DFT results

Q: What does PET-OMat-S (machine-learned potential) give for Ru$_{2}$Co$_{5}$Ni [I4/mmm, #139]?
A: The lowest optical phonon at the zone centre (negative if imaginary) is 86.15 cm⁻¹.

Task: estimate the DFT-PBEsol result for NiVO$_{4}$ [C2/m, #12] (+3% uniaxial deformation along [010]).
Answer: magnetic moment 0.00 μB per atom